{"compound": "anatase TiO2", "space_group": "I41/amd", "system": "substitutional copper impurity at the titanium site, total spin moment of 5 μB in the +2 charge state and 4 μB in the +1 charge state", "method": "DD-r2SCAN", "remark": "the same atoms are lower as another defect; the host itself traps this carrier about as well", "charge-state transition level (2+/+) referenced to the VBM [eV]": 0.89, "charge-state transition level (2+/+) under the CBM [eV]": 3.08}
{"compound": "NH2O⁻-induced Si–Si bond breaking in water at a SiHF-Si edge position of the H-passivated Si10 cage mimicking Si(100)", "system": "associative attack at 1 molar etchant, with 3 more water molecules included explicitly", "method": "r2SCAN-D4/SMD//B3LYP-D4", "remark": "this method missed its lab check", "G(reactant complex) − G(separated reactants) at 25 °C [kJ/mol]": 16.9, "Gibbs free energy of the first intermediate (adduct) relative to the separated reactants at 25 °C [kJ/mol]": -35.9, "ΔG(separated reactants → TS2) for Si–O bond formation with transfer of H at 25 °C [kJ/mol]": 4.9, "Gibbs free energy of the second intermediate (adduct) relative to the separated reactants at 25 °C [kJ/mol]": -14.0, "free energy of the third TS referenced to infinitely separated reactants (Si–Si breaks) at 25 °C [kJ/mol]": -12.4, "G_rel of intermediate 3 (bond cleaved, new substituent on the central atom, 25 °C, zero at isolated reactants) [kJ/mol]": -29.5}
{"compound": "amorphous In-Ga-Zn oxide (In:Ga:Zn = 5:1:3)", "system": "In atom (bonded to 5 O at 2.03 to 2.24 Å), defect-free, quenched sample 6", "method": "HSE06 on r2SCAN geometries", "remark": "such values missed their lab check, which had only other elements; a learned potential made the glass", "C_Q (e²qQ/h) of ¹¹⁵In [MHz]": -341}
{"compound": "AlN", "space_group": "P63mc", "system": "cleavage through a sheet of Mn on Al sites in the (10-10) plane, wurtzite structure, 1.62 Mn per nm² or 1 per 4 primitive cells of the plane, neutral cell, cut between atomic planes 1.79 Å apart, with Al and N outermost on both sides", "method": "r2SCAN", "energy per unit area to pull the two half-crystals rigidly apart by 0.25 Å [J/m^2]": 0.542, "energy per unit area to pull the two half-crystals rigidly apart by 0.45 Å [J/m^2]": 1.335, "energy per unit area to pull the two half-crystals rigidly apart by 0.65 Å [J/m^2]": 2.155, "energy per unit area to pull the two half-crystals rigidly apart by 0.9 Å [J/m^2]": 3.060, "energy per unit area to pull the two half-crystals rigidly apart by 1.4 Å [J/m^2]": 4.315, "energy per unit area to pull the two half-crystals rigidly apart by 2.2 Å [J/m^2]": 5.189}
{"compound": "H grain boundary diffusion along the Σ9 (114)[1-10] symmetric tilt boundary in fcc Rh", "method": "r2SCAN", "remark": "this method missed its lab check", "Em of interstitial H along [1-10] [eV]": 0.14, "Em of interstitial H along [22-1] [eV]": 0.60}
{"compound": "bare, unpassivated (001) surface of the C54 polymorph of TiSi2", "system": "O atom (bonded to Mo, and to Ti of the surface) of intact adsorbed MoOCl4, adsorption density 0.64 nm⁻²", "method": "RPBE ΔSCF on r2SCAN+rVV10 geometries", "remark": "its lab check passed, but had no case like this; the thin slab distorts; the surface is metastable, as it has a lower form; partly dissociated, with a bond stretched by over 18%; at best metastable, as a reacted form is lower", "BE(O 1s) relative to the Fermi edge with single-line experimental calibration [eV]": 529.36}
{"compound": "bare Ru(10-10) following bromine adsorption, 1.1 × 10¹⁴ cm⁻² Br added", "system": "reaction 1/2 Br2(g) → Br(surface), 0.92 nm² supercell", "method": "rev-vdW-DF2//r2SCAN+rVV10", "remark": "r2SCAN+rVV10 missed its lab check; r2SCAN+rVV10's magnetism here may be an artefact", "average reaction energy from zero to this coverage [eV]": -2.50}
{"compound": "reaction Ni(Me-amd)2(g) + H2(g) → Ni(s) + 4 HCN(g) + 4 CH4(g)", "system": "Me-amd: N,N'-dimethylacetamidinate", "method": "rev-vdW-DF2", "remark": "this method missed its lab check, putting depositions too far uphill", "reaction energy (electronic) [eV]": 2.40, "Gibbs free energy change at 200 °C for gaseous reactants and products each at 1 bar [eV]": -2.29, "Gibbs free energy change at 300 °C for gaseous reactants and products each at 1 bar [eV]": -3.17, "Gibbs free energy change at 400 °C for gaseous reactants and products each at 1 bar [eV]": -4.05}
{"compound": "thermal ALD of MoSi2 on Mo/Si-terminated tetragonal MoSi2(110) from Mo(C6H6)2, then Si3H8", "system": "doses: 10 Pa for 2 s then 100 Pa for 10 s, with 5 s purges", "method": "a mean-field microkinetic model on r2SCAN+rVV10//rev-vdW-DF2 (worse than guessing on published processes)", "remark": "this model missed its lab check; the model has no sink for the precursor's carbon, so any that stays limits growth; no growth of MoSi2, with solid SiC favoured; that may be false, as this functional puts deposition too far uphill", "net Mo loading per cycle at T = 200 °C [atoms/nm²]": 0.0069, "net Si loading per cycle at T = 200 °C [atoms/nm²]": 0.014, "net Mo loading per cycle at T = 300 °C [atoms/nm²]": 0.00, "net Si loading per cycle at T = 300 °C [atoms/nm²]": 0.00, "net Mo loading per cycle at T = 400 °C [atoms/nm²]": 0.00, "net Si loading per cycle at T = 400 °C [atoms/nm²]": 0.00}
{"compound": "monoclinic HfO2", "space_group": "P21/c", "system": "Lu on Hf's site next to Ti on Hf's site, charge +2, spin 3/2, about C1 symmetry, nucleus: Ti with 7 O at 1.83 to 2.21 Å, part of the defect, 2.12 Å from the atom with the most spin", "method": "DD-PBE0 on HSE06 geometries", "remark": "transition-metal guests' couplings missed their lab check; much of the isotropic part may be the PAW potential's error; the orbital term is left out, and may be large", "isotropic HFCC of titanium-47 [MHz]": 1.95}
{"compound": "amorphous In-Ga-Zn-O (In:Ga:Zn = 5:1:6)", "system": "O atom (bonded to 2 In and 2 Zn; 3.61 Å from the defect) at an O vacancy (charge 0; the missing O was bonded to 2 In and 2 Zn; nearest metals In at 1.7 Å, Zn at 1.7 Å, In at 2.4 Å, Zn at 2.7 Å and Zn at 3.1 Å)", "method": "LAK on r2SCAN geometries", "remark": "such values missed their lab check; a learned potential made the glass", "¹⁷O NMR quadrupolar coupling parameter C_Q [MHz]": 1.77}
{"compound": "the gas-phase abstraction Ru(cymene)(tmm) + CH3 → Ru(cyclo[C(CH(CH2)(CH3))CHCHC(CH3)CHCH])(tmm) + CH4", "system": "cymene: p-cymene, tmm: trimethylenemethane", "method": "PBE0-D3(BJ)//ωB97X-D3(BJ)", "remark": "the same calculation in ωB97M-V missed its lab check on activation energies", "enthalpy of the doublet transition state relative to the separated reactants at 298 K [kJ/mol]": 38.5}